{"formula": "fluorinated monoclinic ZrO2(-111) surface at a F coverage of 18.0 nm⁻²", "case": "ligand transfer F* + AlCl(CH3)2 → Cl* + AlF(CH3)2, which hands Cl to a top Zr atom (originally bonded to 5 F and 3 O), 1.33 nm^2 surface supercell", "xc": "transition-state theory on r²SCAN+rVV10", "remark": "this method missed its lab check on barriers; a higher saddle may lie on the way; the barrier may be largely the molecule's release from another site; the products lie above the transition state; the starting site has a lower form; the surface is metastable, as it has a lower form", "log10 of the reaction rate per free site (s⁻¹) from the gas at 1 Torr and 350 °C": 4.4, "log10 of the unimolecular rate constant in s⁻¹ at 150 °C, adsorbed state to transition state": 3.7, "log10 of the unimolecular rate constant in s⁻¹ at 250 °C, adsorbed state to transition state": 5.4, "log10 of the unimolecular rate constant in s⁻¹ at 350 °C, adsorbed state to transition state": 6.7}
{"formula": "the reaction cyclo[C(CH3)(SiH)CHCHCHCH]* → (MeCp)* + SiH* on Si-terminated PtSi(011) (axes b < a < c)", "xc": "RPBE//rev-vdW-DF2", "remark": "not checked against measurements", "energy of reaction with all species adsorbed separately [eV]": -0.04}
{"formula": "gas-phase negative ion formation via e⁻ + BF2Cl → BF2 + Cl⁻", "xc": "B2GP-PLYP-D3(BJ)//ωB97X-D3(BJ)", "remark": "not checked against measurements", "0 K thermochemical limit for the reaction [eV]": 1.63}
{"formula": "a-SiO2/a-InGaZnO4 interface with a nearby oxygen vacancy", "case": "5.5 Å into the amorphous SiO2 from interface 1, total charge 0, reaction: Si-Si + H2 → Si-H + H-Si", "xc": "r²SCAN+rVV10", "remark": "one path at one site in one model; may include a change elsewhere in the stack; not checked against measurements", "energy barrier from the initial state to the transition state [eV]": 2.22, "activation energy for the reverse reaction, Ea,r [eV]": 2.66, "reaction energy (negative = exothermic) [eV]": -0.44}
{"formula": "(101)-oriented α-cristobalite SiO2 with a single-silanol surface concentration of 4.9 × 10¹⁴ cm⁻²", "case": "C atom (in C4H12NO3Si; bonded to 3 H and N; one of 2 alike) of the adsorbed product of the step O-SiMe2(NMe2)* + O3 → O-SiMe(NMe2)(CH2-OOOH)* (earlier: SiMe2(NMe2)2 binds at O-H and loses NMe2 as HNMe2), at a coverage of 0.61/nm²", "xc": "r²SCAN+rVV10", "remark": "the product may have lower forms", "smallest bond length d(C–H) [Å]": 1.09, "longest C-H bond distance [Å]": 1.10, "C-N bond distance [Å]": 1.47, "height relative to the topmost heavy atom of the surface before adsorption [Å]": 1.6}
{"formula": "MoOI2 on Mo(110)", "xc": "r²SCAN+rVV10//rev-vdW-DF2", "remark": "the same calculation in rev-vdW-DF2 missed its lab check on binding energies; some starts fell apart, so it may be short-lived", "G_ads (harmonic), 10 Pa, 200 °C [eV]": -5.00, "G_ads (harmonic), 10 Pa, 300 °C [eV]": -4.69, "G_ads (harmonic), 10 Pa, 400 °C [eV]": -4.38}
{"formula": "indium phosphide InP", "case": "V_{In} center, spin state with total moment 2 μB for defect charge -1 and 1 μB for defect charge -2", "xc": "r²SCAN", "remark": "the same atoms are lower as another defect; the spin is unsure", "ΔQ (-1/-2) [amu^½ Å]": 3.59, "largest shift in atomic position between the relaxed -1 and -2 charge states [Å]": 0.28}
{"formula": "OH⁻-induced splitting of SiH2(OH)-SnH3 (SiGeSn model cluster) at its Si–Sn bond under aqueous conditions", "case": "3 added explicit waters, c(etchant) = 1 mol/L, along the associative path", "xc": "ωB97M-V/C-PCM//B3LYP-D4", "remark": "this method missed its lab check; the change with temperature is unreliable", "log10 of the Eyring rate constant per bond (s⁻¹) at 80 °C and 1 M etchant": 5.3}
{"formula": "the second transition state in the aqueous cleavage of the Si-N bond of Si(NH2)2(OH)-NHSiH3 (a cluster model of silicon nitride) by water (helped by F⁻)", "case": "3 further explicit waters, etchant at 1 mol/L, associative path; at this point: 2 H transfers", "xc": "ωB97M-V/SMD//B3LYP-D4", "Si–N(leaving group) Wiberg bond index": 0.72, "partial charge on the central Si from IAO population analysis [e]": 1.74, "partial charge on the leaving nitrogen from intrinsic atomic orbital analysis [e]": -1.19}
{"formula": "silylation channel of the gas-phase Al(CH3)2Cl + SiH2Cl2 reaction leading to Al(SiHCl2)(CH3)Cl + CH4", "xc": "ωB97M-V//ωB97X-D3(BJ)", "remark": "not checked against measurements", "enthalpy barrier at 298 K with respect to the free reactants on the singlet potential energy surface [kJ/mol]": 148.4}
{"formula": "the reaction CHNH* → CNH* + H* on δ-Ni2Si(100)", "xc": "non-spin-polarized r²SCAN+rVV10//rev-vdW-DF2 in VASP", "remark": "the same calculation in rev-vdW-DF2 missed its lab check; these minima needn't be the lowest", "forward activation energy from the local minimum immediately preceding the transition state [eV]": 0.054, "reverse Ea from the product-side minimum next to the TS [eV]": 0.374}
{"formula": "otherwise Cl-passivated Si(001)-2×1 surface", "case": "reaction BH3(g) → BH2* + H* (dissociative adsorption) at the two atoms of one dimer (bare Si and bare Si), periodic surface cell, 2.36 nm²", "xc": "r²SCAN+rVV10", "remark": "the saddle covers only a later part of the step", "d(B–Si) at the TS (bond formed) [Å]": 1.98, "d(H–Si) at the TS (bond formed) [Å]": 1.52, "d(B–H) at the TS (bond cleaved) [Å]": 1.87, "lower bound on the magnitude of the imaginary frequency at the transition state [cm⁻¹]": 286}
{"formula": "amorphous In-Ga-Zn-O (In:Ga:Zn = 1:3:2)", "case": "In atom (with a share of the trapped electrons; neighbours O at 2.07, 2.18, 2.26 and 2.29 Å; nearest metal Ga at 2.70 Å; 1.71 Å from the defect) at an O vacancy (charge 0; the missing O was bonded to 2 In and 1 Ga; nearest metals Ga at 1.6 Å, In at 1.7 Å, In at 2.2 Å, Zn at 2.7 Å and Ga at 2.7 Å)", "xc": "HSE06 ΔSCF on r²SCAN geometries", "remark": "not checked against measurements; a learned potential made the glass", "indium 3d core-level binding energy minus its mean value in the film without defects [eV]": 0.05}
{"formula": "gaseous MgH(NMe2)⁺", "case": "doublet, cation of: (dimethylamido)hydridomagnesium", "xc": "ωB97X-D3(BJ)", "zero-point vibrational energy (ZPVE) [eV]": 2.321}
{"formula": "NH adsorbed on Pt(111)", "xc": "rev-vdW-DF2", "remark": "this method missed its lab check", "formation energy referenced to gas-phase NH3 and H2 [eV]": 0.19}
{"formula": "the reaction BF2* → BF* + F* on Ru(0001)", "xc": "harmonic transition-state theory on rev-vdW-DF2", "remark": "this method missed its lab check on barriers", "log10 of the forward rate constant in s⁻¹ at 200 °C": 5.5, "log10 of the forward rate constant in s⁻¹ at 300 °C": 6.8, "log10 of the forward rate constant in s⁻¹ at 400 °C": 7.7, "log10 of the reverse rate constant in s⁻¹ at 300 °C, per site at unit coverages": 8.0}
{"formula": "an isolated pair of neutral H and Al atoms", "case": "lowest electronic state found, relative to the separate atoms", "xc": "scalar-relativistic PBE0", "remark": "not checked against measurements", "interatomic potential at 0.25 Å [eV]": 216.5, "interatomic potential at 0.3 Å [eV]": 149.1, "interatomic potential at 0.35 Å [eV]": 108.5, "interatomic potential at 0.4 Å [eV]": 82.33, "interatomic potential at 0.45 Å [eV]": 64.47, "interatomic potential at 0.5 Å [eV]": 51.46}
{"formula": "Zn + Sr system (two neutral atoms in free space)", "case": "lowest-energy state found, with respect to the isolated atoms", "xc": "scalar-relativistic LDA", "remark": "not checked against measurements", "interatomic potential at 2 Å [eV]": 4.028, "interatomic potential at 2.2 Å [eV]": 2.345, "interatomic potential at 2.4 Å [eV]": 1.395, "interatomic potential at 2.6 Å [eV]": 0.637, "interatomic potential at 2.8 Å [eV]": 0.194, "interatomic potential at 3 Å [eV]": -0.049}
{"formula": "cubic dysprosium oxide Dy2O3", "sg": "Ia-3, cubic", "case": "As_{O} center", "xc": "G0W0 from r²SCAN + r²SCAN relaxation energies", "remark": "an unsure finite-size correction; the host's gap may be too narrow; not converged with the cell's size; not checked against measurements; 4f levels left out", "(5+/3+) CTL above the VBM [eV]": 1.96, "(3+/1+) CTL above the VBM [eV]": 2.20}
{"formula": "Si0.5Ge0.5(100) 2×1 with a single H bonded to each dimer atom", "case": "etch step (*Ge)2SiF2 + HF(g) → (*Ge)SiF3 + *GeH (HF breaking the Si-Ge back bond; once the site has reacted with 1 HF), initial bond lengths at one Si site: Si–F 1.60 and 1.60 Å, Si–Ge 2.37 and 2.37 Å, cell area 1.22 nm²", "xc": "rev-vdW-DF2//r²SCAN+rVV10", "remark": "r2SCAN+rVV10 missed its lab check on barriers; a lower path may exist; one random arrangement of the alloy", "E(TS) − E(adsorbed state) [eV]": 1.35, "transition-state energy relative to the separated reactants [eV]": 1.12, "backward reaction barrier [eV]": 2.09}
{"formula": "gaseous LaI2", "case": "name: lanthanum diiodide", "xc": "B2GP-PLYP-D3(BJ)//ωB97X-D3(BJ)", "VIE [eV]": 5.87}
{"formula": "SiI2 adsorbate on TaSi2(10-12), Si-terminated", "xc": "optB88-vdW//rev-vdW-DF2", "remark": "the same calculation in rev-vdW-DF2 missed its lab check; some starts fell apart, so it may be short-lived", "adsorption energy E_ads (negative = bound) [eV]": -2.19, "formation energy w.r.t. HI(g) + SiH4(g) + H2(g) [eV]": -2.31}
{"formula": "reaction Rh(cyclo[CCHCHCHCH])* → Rh* + cyclo[CCHCHCHCH]* on Si-terminated MnP-type RhSi(011) (axes b < a < c)", "xc": "r²SCAN+rVV10//rev-vdW-DF2", "remark": "this method puts whole depositions too far uphill", "energy of reaction with all species adsorbed separately [eV]": 1.27}
{"formula": "gaseous RhHCl3I", "xc": "ωB97X-D3(BJ)", "remark": "a species has a lower, rearranged form", "permanent dipole moment [D]": 3.13}
{"formula": "the gas-phase dissociative ionization e⁻ + Fe(CO)(NO) → Fe(NO) + CO⁺ + 2 e⁻", "xc": "PBE0-D3(BJ)//ωB97X-D3(BJ)", "remark": "not checked against measurements; a ground state's spin is unsure", "0 K thermochemical limit for the reaction [eV]": 15.49}
{"formula": "zinc-blende BP", "sg": "F-43m", "case": "H on P's site, neutral, H relaxed off the site", "xc": "r²SCAN", "distance r(H–B) to the nearest B (counting atoms neighbouring H or its initial position) [Å]": 1.18, "k_stretch(H–B) for the B closest to H among those adjacent to it or to its initial site [eV/Å²]": 22.4, "distance r(H–P) to the 3 nearest P atoms adjacent to H or to its site before relaxation [Å]": 2.54, "H–P stretching force constant for the 3 nearest P atoms among the neighbors of H and of its initial site [eV/Å²]": 1.3, "H–B distance for the 2nd to 4th nearest B atoms among the neighbors of H and of its initial site [Å]": 2.58, "radial force constant for the 2nd to 4th shortest H–B contacts (counting B atoms neighbouring H or its unrelaxed site) [eV/Å²]": 0.5}
{"formula": "the gas-phase dissociative ionization e⁻ + AlH(OEt) → Al(OEt)⁺ + H + 2 e⁻", "xc": "B2GP-PLYP-D3(BJ)//ωB97X-D3(BJ)", "remark": "not checked against measurements", "0 K thermochemical limit for the reaction [eV]": 9.94}
{"formula": "gaseous ScCl2(NCO)", "case": "name: dichloro(isocyanato)scandium", "xc": "binary-encounter-Bethe (BEB) theory on Hartree-Fock orbitals with an ωB97M-V threshold", "remark": "not checked against measurements; Hartree-Fock's electronic state may differ from DFT's", "maximum total electron-impact ionization cross section [Å²]": 12.9, "electron energy at the ionization cross section maximum [eV]": 80}
{"formula": "the aqueous cleavage of the Ga-P bond of GaCl2(H2O)-PH2 (a cluster model of GaP) by HBr", "case": "3 further explicit waters, etchant at 1 mol/L, its parts already together, a path on which the metal first binds the new group", "xc": "ωB97M-V/SMD//B3LYP-D4", "remark": "this method missed its lab check; includes the metal's uptake of water; the metal may hold too few waters", "ΔE_elec of the reactant complex vs. separated reactants [kJ/mol]": -44.8, "electronic energy of the first transition state relative to the separated reactants (H transfer) [kJ/mol]": -3.0, "electronic energy of the first intermediate relative to the separated reactants (with the bond whole and no new group other than water on the metal) [kJ/mol]": -39.5, "TS2 electronic energy referenced to the free reactants (Ga-Br bond-forming step) [kJ/mol]": -33.7, "electronic energy change from separated reactants to the second intermediate, in which the metal has gained a ligand other than water and the bond is still intact [kJ/mol]": -60.2, "ΔEel of the Ga–P bond-breaking transition state TS3 vs. separated reactants [kJ/mol]": -59.7}
{"formula": "HfBr4 adsorbed at the bare (110) facet of RuO2", "case": "coverage 0.85 per nm², reacted: split into HfBr3 (on O and Ru) and Br (on Ru), 1 Br-Hf bond opened", "xc": "vdW-DF2", "remark": "the same calculation in r2SCAN+rVV10 missed its lab check; other products may be lower", "reactive adsorption energy relative to the gas-phase molecule (negative = exothermic) [eV]": -3.54}
{"formula": "Si0.5Ge0.5(001)/SiO2 interface with Si0.5Ge0.5 pseudomorphically strained to Si", "case": "Si dangling bond (backed by two Si and one Ge, a model of the Pb1 centre) near the interface, 1.0 Å into the Si0.5Ge0.5 from interface 1, total charge 0, reaction: Si• + H2 → Si-H + H", "xc": "RPBE", "remark": "one path at one site in one model; the same calculation in HSE06 missed its lab check", "energy of the initial state with respect to the neutral dangling bond plus free H2 [eV]": 0.43, "apparent activation energy relative to the separated neutral dangling bond and gas-phase H2 [eV]": 1.75, "relative energy of the final state (zero: separated neutral dangling bond and H2 gas molecule) [eV]": 1.57, "asymptotic reaction energy (separated reactants to separated products) [eV]": 1.46}
{"formula": "single Na adatom on free-standing pristine monolayer h-BN under 6% biaxial tensile strain", "case": "at the site where it adsorbs", "xc": "r²SCAN+rVV10", "remark": "this method missed its lab check", "atom-to-midplane distance of the sheet [Å]": 3.52}